formula	system	theory	remark	change in average atomic-site electrostatic potential from layer 1 to layer 2 (numbered from the bottom up) [mV]	change in average atomic-site electrostatic potential from layer 2 to layer 3 (numbered from the bottom up) [mV]	change in average atomic-site electrostatic potential from layer 3 to layer 4 (numbered from the bottom up) [mV]	change in average atomic-site electrostatic potential from layer 4 to layer 5 (numbered from the bottom up) [mV]
5-layer stack of BN in Ab Ca Bc Ca Ab stacking	site letters run upward through the stack, cations lowercase and anions uppercase	rev-vdW-DF2 with spin-orbit coupling	not checked against measurements	-108.2	-135.0	135.0	108.2